DFT results

Task: estimate the r2SCAN meta-GGA result for MgPd5Te (P4/mmm).
Answer: density of electronic states g(E) within roughly 0.4 eV on either side of the Fermi level 0.287 states/eV per atom

Task: estimate the r2SCAN meta-GGA result for the (110) surface plane of FeRh₅Ga₄ (P4/mmm) (thickness t = 4.2 Å).
Answer: net magnetization 0.48 μ_B/atom

Task: estimate the MACE-MPA-0 (machine-learned potential) result for MgCdHf₂Ti₂O₁₀ (Cm).
Answer: GH 56.20 GPa, isotropic Young's modulus in the Voigt–Reuss–Hill (VRH) scheme 148.6 GPa, ω_max(Γ) of the simulation cell 725.8 cm^-1, enthalpy of mixing ΔH_mix from the Cmc21 end members MgHfTiO₅ and CdHfTiO₅ 3.367 meV/atom, Poisson's ratio (Hill) 0.322 and longitudinal wave velocity of the polycrystalline aggregate 6.037 km s⁻¹

Q: What does HSE06 hybrid DFT give for substitutional Mg on the Zr site (7-fold site) in Zr₅Te₄ (I4/m) (1 out of 15)?
A: The density of electronic states g(E) within roughly 0.4 eV on either side of the Fermi level is 0.509 states/eV per atom.